1. normal spinel magnesium aluminium oxide, substitutional cerium on the magnesium site (Ce_Mg): r2SCAN distance from the Ce atom to its nearest neighbour, O (charge +1) 2.14 Å, displacement of the Ce atom from the lattice site (charge +1) 0.02 Å, distance from the Ce atom to its nearest neighbour, O (charge 0) 2.17 Å, displacement of the Ce atom from the lattice site (charge 0) 0.01 Å